Simulation summary

CuAu-ordered Ga0.5Al0.5As, Na atom occupying an Al lattice site, an ordered alloy / HSE06 hybrid DFT / nearest-neighbour Na–As distance, charge state 0 2.67 angstrom / Na off-site displacement, q = 0 0.32 angstrom / nearest-neighbour Na–As distance, charge state -1 2.65 angstrom / Na off-site displacement, q = -1 0.30 angstrom / nearest-neighbour Na–As distance, charge state -2 2.62 angstrom / Na off-site displacement, q = -2 0.02 angstrom